MgMnInS4 (No. 74) / r²SCAN / density 3.64 g/cm^3 / E_hull (compound itself excluded from the hull) 52 meV/atom / E_coh 3.78 eV per atom / density of states at the Fermi level 0.17 per eV per atom
SrCrO2 (No. 123) / r²SCAN+U+rVV10 / density 5.29 g/cm^3 / E_hull (compound itself excluded from the hull) 28 meV/atom
K3Sn5Cl3F10 (Cmcm) / r²SCAN+rVV10 / density 4.07 g/cm^3 / E_hull (compound itself excluded from the hull) -11 meV/atom / E_coh 3.99 eV per atom
LiScCuGa (No. 216) / r²SCAN / density 5.27 g/cm^3 / E_hull (compound itself excluded from the hull) -20 meV/atom